{"formula": "ordered Mg0.25Cd0.75O", "sg": "P3m1, #156", "case": "ε_[0001] = -1%, uniaxial", "xc": "LDA", "V/N [Å3/atom]": 15}